DFT results

| compound | symmetry | system | theory | computed band gap [eV] |
|---|---|---|---|---|
| monoclinic RuSbTe4 | P21/m, No. 11 | - | r2SCAN+rVV10 | 0.00 |
| trigonal Pd3As2S6 | P-3m1, No. 164 | - | HSE06 with spin-orbit coupling | 0.87 |
| Rb7Si2O7(NO3) | R3 | start: HSE06 | GW (G0W0 from HSE06) | 4.10 |
| Na2BeO2 | C2/m | - | HSE06 | 4.11 |